Computed values

## orthorhombic ordered YTe0.75Se1.25 (Fmm2)
PET-MAD-S 1.6 (machine-learned potential) results
remark: doubtful: the cell and its end members may not have kept one structure
excess enthalpy over a mechanical mixture of P4/nmm YTe2 and P4/nmm YSe2: 29.67 meV atom⁻¹